| Formula | Case | Functional | Remark | Result |
|---|---|---|---|---|
| clean (110) surface of tungsten | reaction [C6H5FN]* + HfCl4 → Cl* + [C6H5FN]HfCl3* at a full inhibitor layer of FC6H4NH2 (bound by FC6H4NH2 → C6H5NF* + ½ H2; 2.7 per nm²), cell footprint 1.48 nm², gas pressure set to 10 Pa | transition-state theory on r²SCAN+rVV10 | not checked against measurements; an unconfirmed saddle; other bonds change too; the product can fall back, so it assumes a further step that takes 1 s; the true top may be higher; with estimated vibrations | log10 of the net rate per site in s⁻¹, ignoring competing reactions (150 °C) 4.2 |
| bare TiN(100) | reaction [C2H6N]* + Mo(cht)(CO)3 → [C2H6N]Mo(cht)(CO)2* + CO (Mo(cht)(CO)3 = tricarbonyl(cycloheptatriene)molybdenum) at a full inhibitor layer of bis(dimethylamino)dimethylsilane (bound by SiMe2(NMe2)2 → SiC4H12N* + C2H6N*; 1.1 per nm²), less one molecule per cell,, 1.78 nm² cell, gas at 10 Pa | transition-state theory on r²SCAN+rVV10 | not checked against measurements; a spectator ligand has slipped on or left its metal; an unconfirmed saddle; other bonds change too; with estimated vibrations | log10 of the net rate per site in s⁻¹, ignoring competing reactions (150 °C) -22.5; log10 of the net rate per site in s⁻¹, ignoring competing reactions (250 °C) -15.7; log10 of the net rate per site in s⁻¹, ignoring competing reactions (350 °C) -11.1 |
| amorphous SiO2 with 4.1 OH per nm² | reaction O-H* + Ru(tmm)(CO)3 → O-Ru(CO)3(tmm·H)* (Ru(tmm)(CO)3 = tricarbonyl(trimethylenemethane)ruthenium) at a full inhibitor layer of phenol (bound by phenol + OH* → C6H5O* + H2O; 4.1 per nm²), less one molecule per cell,, 1.45 nm² cell, gas at 10 Pa | transition-state theory on rev-vdW-DF2//r²SCAN+rVV10 | not checked against measurements; from a constrained structure, not a true saddle; one patch of a glass that a learned potential made; the slab has a lower form; with estimated vibrations | log10 of the rate constant of the reaction from the adsorbed state in s⁻¹ (250 °C) -6.5 |
| amorphous Al2O3 with 7.2 OH per nm², carrying the product of O-H* + RuCpEt(CO)2 → O-RuEt(CO)2* + CpH | H2 adsorbed, cell footprint 1.11 nm², gas pressure set to 10 Pa | transition-state theory on rev-vdW-DF2//r²SCAN+rVV10 | not checked against measurements; one patch of a glass that a learned potential made; the precursor's own reaction is doubtful; the slab has a lower form | log10 of the equilibrium fractional coverage by the intact molecule, ignoring reactions (250 °C) -7.5 |
| amorphous Ta2O5 with 4.7 OH per nm² | reaction C2H5O* + H2O → EtOH + OH* at a full inhibitor layer of ethanol (bound by EtOH + OH* → C2H5O* + H2O; 4.7 per nm²), 1.27 nm² cell, gas at 10 Pa | transition-state theory on r²SCAN+rVV10 | this method missed its lab check on layers' densities and losses; one patch of a glass that a learned potential made; the loss may only thin the layer; the slab has a lower form | log10 of the net rate per site in s⁻¹, ignoring competing reactions (150 °C) 1.2; log10 of the net rate per site in s⁻¹, ignoring competing reactions (250 °C) 1.2; log10 of the net rate per site in s⁻¹, ignoring competing reactions (350 °C) 1.1; log10 of the net rate per site in s⁻¹, ignoring competing reactions (450 °C) 1.1 |
| Cu$_2$O(100) with 5.6 bridging OH/nm² (model of native copper oxide) | bis(ethylcyclopentadienyl)ruthenium adsorbed on a full inhibitor layer of 3-hexyne (bound by hexyne + H* → C6H11*; 2.8 per nm²), cell footprint 1.43 nm², gas pressure set to 10 Pa | transition-state theory on r²SCAN+rVV10 | not checked against measurements; with estimated vibrations | log10 of the equilibrium fractional coverage by the intact molecule, ignoring reactions (250 °C) -7.7 |
| Ru(0001) with O adatoms occupying 25% of the hcp hollow sites in a (2×2) array | reaction Ru(tmm)(CO)3 → Ru(tmm)(CO)2* + CO* (Ru(tmm)(CO)3 = tricarbonyl(trimethylenemethane)ruthenium) at a full inhibitor layer of (dimethylamino)trimethylsilane (bound by SiMe3(NMe2) → SiC3H9* + C2H6N*; 1.1 per nm²), less one molecule per cell,, surface cell area 1.76 nm² | r²SCAN+rVV10 | - | reacting Ru-C distance at the transition state (shorter of two) 2.14 Å; reacting Ru-C distance at the transition state (longer of two) 2.15 Å; reacting Ru-Ru distance at the transition state 2.68 Å |
| clean (100) surface of copper | bis(ethylcyclopentadienyl)ruthenium adsorbed on a full inhibitor layer of (dimethylamino)trimethylsilane (bound by SiMe3(NMe2) → SiC5H14N* + ½ H2; 2.0 per nm²), surface cell area 1.01 nm² | transition-state theory on r²SCAN+rVV10 | not checked against measurements; crowded by its periodic images; with estimated vibrations | Arrhenius activation energy of molecular desorption (250 °C) 0.69 eV; log10 of the prefactor of molecular desorption in s⁻¹ (250 °C) 18.2; log10 of the rate constant of molecular desorption in s⁻¹ (150 °C) 10.0; log10 of the rate constant of molecular desorption in s⁻¹ (250 °C) 11.6; log10 of the rate constant of molecular desorption in s⁻¹ (350 °C) 12.6 |